Calculated properties

Formula & Space group & Case & Functional & Remark & Result \\
\hline
Ag2Zn2Sn & P4/mbm & (100) slab, film thickness 3.9 Å & PBEsol & doubtful & work function 4.11 eV \\
Al2MoO6 & P4_2/mnm & (100) slab, film thickness 4.5 Å & HSE06 & - & theoretical smallest direct gap 3.253 eV \\